Calculated properties

formula; symmetry; system; functional; result; experimental value
MgO; Fm-3m; (001) surface, 10.5 Å film; HSE06@PBE; E_vac − E_VBM 6.50 eV; MgO (Fm-3m): ionisation energy 9.1 eV (UPS)
TaMoCN; No. 156; -; r²SCAN; "density of electronic states g(E) within roughly 0.2 eV on either side of the Fermi level 0.256 states/eV per atom; average band velocity magnitude at EF 3.749 10⁵ m/s"; -
TiVSi4(110); No. 22; 4.1 Å thick film; GGA-PBE; density of electronic states g(E) within roughly 0.2 eV on either side of the Fermi level 0.699 states/eV per atom; -
PtNi3; P4/mmm; (110) surface, 7.4 Å film; EAM (force field); surface energy per unit area 2.22 J m⁻²; -